Calculated properties

TiAg<sub>2</sub>Te<sub>3</sub> in #12; r²SCAN+rVV10; shear modulus of elasticity 18 GPa; Young modulus 48 GPa
ordered Mg<sub>0.2</sub>Cd<sub>0.8</sub>S in #119; r²SCAN+rVV10; shear modulus of elasticity 17 GPa; Young modulus 46 GPa